At the r2SCAN+SOC level, Pb$_{2}$Cd$_{2}$S$_{3}$Te (Pm) (+4.5% uniaxial strain along [010]) shows an energy relative to the unstrained structure of 6.102 meV atom⁻¹ and a tension-positive uniaxial stress of 1.401 GPa.
At the DFT-r2SCAN level, NbPd$_{2}$Cu (P4/mmm) shows a formation energy from the elements of 0.0 eV atom⁻¹.
At the DFT-r2SCAN level, Nb6MoRh (Cmmm) shows a volume per atom of 17 Å^3/atom.
According to DFT-r2SCAN, LaScIn$_{2}$O$_{6}$ (R$\bar{3}$) (remark: doubtful) has a hole effective mass m$_{h}$* harmonically averaged over directions of 2.282 m0.
According to SevenNet-0+D3(BJ) (machine-learned potential), carbon dioxide (P4$_{2}$/mnm) has a lowest optical-branch frequency at the BZ center (negative for an imaginary mode) of 107.5 cm-1.
According to r2SCAN+rVV10, LaRuBiO$_{6}$ (P312) (remark: doubtful) has an electron effective mass of 3.64 m0.
According to WC, BaCa (Cmmm) (on the lattice of BaSr) has a DOS near E$_{F}$ (about ±0.2 eV) of 1.020 states/eV per atom, an average Fermi velocity of 3.128 10⁵ m/s, a direction-averaged ω$_{p}$ of 2.483 eV and a ρ × λ (directional average) of 31.26 10⁻¹⁶ Ω m².
At the EAM (force field) level, MgPd$_{5}$ (Cmmm) (remark: without LO-TO splitting) shows a highest Γ-point phonon frequency of 345 cm-1.
At the DFT-r2SCAN level, magnesium dicarbide (P4$_{2}$/mnm) (+0.5% biaxial strain in the (001) plane) (remark: without LO-TO splitting) shows a highest Γ-point phonon frequency of 1969 cm-1.
According to MACE-MPA-0 (machine-learned potential), Zr4CuZn (P4/mmm) has a lowest optical-branch frequency at the BZ center (negative for an imaginary mode) of 80.33 cm-1.
At the MACE-MPA-0 (machine-learned potential) level, Mg$_{2}$Au$_{2}$Al (C2/m) shows a volume per atom of 19 Å^3/atom.
According to TPSS, Sc$_{3}$GeC (Pm$\bar{3}$m) has a volume per atom of 17 Å^3/atom.